DFT (r2SCAN) gives a substitutional chlorine impurity (Cl_O) in an amorphous oxide of In and Ga in the atomic ratio 2:1 (O site originally coordinated by two Ga at 1.86 and 1.94 Å and one In at 2.26 Å) (remark: a learned potential made the glass; not checked against measurements; one site in one model; includes a lasting rearrangement of the glass) a Fermi level, counted upwards from the conduction band minimum, at which the ion takes two electrons and parts into a neutral O vacancy and a distant ion (charge +1) of 1.40 eV. hybrid DFT (HSE06) gives the O-site F dopant in low-density a-InGaZnO4 (4.75 g/cc) (oxygen site, original nearest neighbors: Ga 1.83 Å, Zn 2.00 Å, In 2.06 Å) (remark: a learned potential made the glass; not checked against measurements; one site in one model) a Fermi level, counted upwards from the conduction band minimum, at which the ion takes two electrons and parts into a neutral O vacancy and a distant ion (charge +1) of 0.07 eV.